crystal & symmetry & case & theory & result \\
\hline
Hf2 S3 Te1 & - & neutral vacant hafnium site (VHf) (4-fold site) in a sheet, 36-atom supercell & r2SCAN & computed widest band gap in the vicinity of the Fermi level 0.596 eV; computed ε(lowest unoccupied) − ε(highest occupied) 0.596 eV \\
At1 La3 O4 & P4/mmm, #123 & lutetium atom occupying a lanthanum lattice site (LuLa) (4-fold site), sublattice concentration 1/12 & DD-RSH-CAM & computed widest band gap in the vicinity of the Fermi level 4.242 eV; computed ε(lowest unoccupied) − ε(highest occupied) 4.242 eV \\
barium selenide (Ba$_{2}$Se$_{3}$) & Cmc2$_{1}$, #36 & neutral interstitial selenium (Se$_{\mathrm{i}}$), 30-atom supercell & BLYP & computed widest band gap in the vicinity of the Fermi level 1.494 eV; computed ε(lowest unoccupied) − ε(highest occupied) 1.494 eV \\
Mg2 S4 Se1 Zn3 & Cm, #8 & neutral vacant sulfur site (VS) (site 2 of 4), 30-atom supercell & HSE06 & computed widest band gap in the vicinity of the Fermi level 2.910 eV; computed ε(lowest unoccupied) − ε(highest occupied) 2.910 eV \\
FeOBr (iron oxybromide) & P2/c, #13 & neutral interstitial oxygen (O$_{\mathrm{i}}$), 24-atom supercell & HSE06 & computed widest band gap in the vicinity of the Fermi level 2.647 eV; computed ε(lowest unoccupied) − ε(highest occupied) 2.647 eV; M$_{tot}$ per cell 0.000 Bohr magnetons; highest spin moment of any atom 4.050 Bohr magnetons \\
CaIn2PbBr6 & R3 & - & HSE06 & computed widest band gap in the vicinity of the Fermi level 3.790 eV; computed ε(lowest unoccupied) − ε(highest occupied) 3.790 eV \\
NiF$_{4}$ (nickel tetrafluoride) & P$\bar{1}$, #2 & oxygen atom occupying a fluorine lattice site (OF) (3-fold site), sublattice concentration 1/28 & N12 & computed widest band gap in the vicinity of the Fermi level 0.437 eV; computed ε(lowest unoccupied) − ε(highest occupied) 0.167 eV \\
Ba2 I1 Na1 O6 & I4/mmm, #139 & fluorine atom occupying an oxygen lattice site (FO), sublattice concentration 1/18 & MS0 & computed widest band gap in the vicinity of the Fermi level 1.460 eV; computed ε(lowest unoccupied) − ε(highest occupied) 0.551 eV \\